crystal; space group; case; measured; functional; result
orthorhombic strontium pyrotantalate (Sr₂Ta₂O₇); No. 63; -; band gap = 4.6 eV (powder); HSE06; calculated Eg (direct) 4.46 eV
orthorhombic pentafluorophenylsilver (AgC₆F₅); No. 63; -; -; HSE06; "calculated Eg (direct) 4.53 eV; calculated Eg (with SOC) 3.99 eV"
orthorhombic silicon monoselenide (SiSe); No. 53; -; -; HSE06; calculated Eg (direct) 1.13 eV
monoclinic Ag₄CdGe₂S₇; No. 9; without spin polarization; -; r2SCAN+rVV10; calculated Eg (direct) 1.30 eV